Calculated properties

| compound | space group | system | functional | remark | result |
|---|---|---|---|---|---|
| aqueous equilibrium [Ce(H2O)9]⁴⁺ + NH3 ⇌ [Ce(NH3)(H2O)8]⁴⁺ + H2O | - | - | LC-ωPBE-D3(BJ)/SMD//B3LYP-D4 with no outer waters | the same calculation in ωB97M-V/SMD missed its lab check; the method's mean absolute error on like measurements is 8.8 log units | log10 of the binding constant at 25 °C 4.0 |
| cubic ZrN (zirconium(III) nitride) | Fm-3m | random distribution of Si on the Zr sublattice, 12.0 defects per 100 lattice sites, i.e. 24% of the Zr sublattice | r2SCAN on PBEsol geometries | the lattice partly rebuilt itself on relaxing | rough share of the projected density of states at the Fermi level (on Zr) 81 %; rough share of the projected density of states at the Fermi level (on N) 15 %; rough share of the projected density of states at the Fermi level (on Si) 4 % |